Q: What does PBEsol+D3(BJ) give for Ga2TeS (P-6m2) (ε_biax = -0.75% in the (0001) plane)?
A: The theoretical band gap is 0.00 eV.

Task: estimate the rSCAN result for Cs2SiCl3I3 (R3m) (lattice parameters set to Cs2GeCl3I3 values).
Answer: theoretical band gap 1.41 eV

Q: What does HSE06@PBE give for PbAl2ZrO6 (I-42m)?
A: The theoretical band gap is 3.30 eV.

Q: What does GW (G0W0 from LDA) give for w-BN?
A: The theoretical band gap is 7.01 eV.
In the lab, BN (phase not stated) shows a band gap of 5.9 eV (298 K).